| Formula | Symmetry | Theory | Remark | ΔE vs. Cmmm order [meV per atom] |
|---|---|---|---|---|
| TeSe₃ | P4/mmm | WC | doubtful: it includes the strain energy of another functional's geometry | 41.99 |